DFT results

Calculations on a neutral Mg vacancy (V_Mg) in Mg8SiGe3 (space group Pm-3m, no. 221) (24-atom cell, chemical potentials of the pure elements) with SevenNet-0 (machine-learned potential) yield an energy of formation of 1.29 eV. With DFT-PBEsol, we obtain for a neutral Na vacancy in Na2Ti2Sb2O (space group I4/mmm) (35-atom cell, from the pure elements) an energy of formation of 0.97 eV. With DFT (LDA), we obtain for a neutral Se vacancy (V_Se) (6-fold site) in Bi2Se (space group P-3m1, no. 164) (Se-rich limit, 36-atom supercell) an energy of formation of 0.87 eV. Calculations on a neutral S antisite on the Sn site (S_Sn) (site 2 of 4) in Sn2S3Se (space group P3m1, no. 156) (36-atom cell, chemical potentials of the pure elements) with PBE+D3(BJ) yield an energy of formation of 2.22 eV.